DFT results

| formula | space group | theory | remark | result |
|---|---|---|---|---|
| film of orthorhombic Sr3SiO(100) on orthorhombic Sr3GeO(100) | - | r2SCAN+rVV10 with HSE06 band edges | - | band offset VBM(Sr3SiO) − VBM(Sr3GeO) -0.158 eV; band offset CBM(Sr3SiO) − CBM(Sr3GeO) -0.132 eV |
| Ir3Ta in contact with a-Al2O3 | - | r2SCAN meta-GGA | a learned potential made the glass | work function of the metal surface exposed by separating the interface 4.67 eV; unrelaxed W_ad 2.21 J m-2 |
| cubic AlHfReTi | F-43m | r2SCAN meta-GGA | - | shear modulus of elasticity 71 GPa; Young's modulus E 187 GPa |
| rhombohedral CdCN2(01-12)/cubic C(100) interface | - | r2SCAN+rVV10 | - | shortest nearest-neighbor distance across the interface 1.43 Å; interface dipole -0.938 eV |
| P63/mmc WS2(0001) on R-3 SbI3(01-12) | - | r2SCAN+rVV10 | - | work of separation per unit area 0.194 J m-2; shortest nearest-neighbor distance across the interface 3.42 Å; interface dipole -0.00548 eV |
| SnSe2/HfNBr van der Waals heterostructure | - | r2SCAN+rVV10 with HSE06 band edges | - | band offset CBM(SnSe2) − CBM(HfNBr) -1.04 eV |
| SiH/HfSe2 van der Waals heterostructure | - | r2SCAN+rVV10 | - | E_b 8.68 meV Å⁻²; vdW gap width 2.73 Å; interface dipole -0.0264 eV |
| Fm-3m LiBr(100) on P42/nmc HfO2(001) | - | r2SCAN+rVV10 with HSE06 band edges | - | band offset VBM(LiBr) − VBM(HfO2) 2.01 eV; band offset CBM(LiBr) − CBM(HfO2) 1.84 eV |
| orthorhombic Hf3AlN(010)/cubic KCl(100) interface | - | r2SCAN+rVV10 | this method failed a lab check: work of separation | work of separation per unit area 0.698 J m-2 |
| cubic ZnS(111)A/trigonal ZrS2(0001) interface | - | r2SCAN+rVV10 | - | work of separation per unit area 0.457 J m-2; shortest nearest-neighbor distance across the interface 2.62 Å; interface dipole -0.300 eV |
| I4/mmm HfH2(112) on P63mc AlN(10-10), fit 2 | - | r2SCAN+rVV10 | this method failed a lab check: work of separation | work of separation per unit area 3.21 J m-2 |
| PdIn/GaP(110) contact | - | r2SCAN meta-GGA | - | areal energy density of the interface 0.905 J m-2 |